First-principles data

DSH gives HfGeO4 in I41/amd a calculated band gap of 7.65 eV. HSE06 predicts that double perovskite Ba2LuSbO6 has a calculated band gap of 5.36 eV. LAK gives TiSiC2 in P6_3mc ((10-10) plane strained biaxially by -3%) a calculated band gap of 1.33 eV. As measured, CoSbS (Pbca) has a band gap of 0.69 eV (undoped, from high-temperature resistivity, Arrhenius fit of resistivity). HSE06 predicts that costibite (CoSbS) (remark: doubtful) has a calculated band gap of 0.70 eV.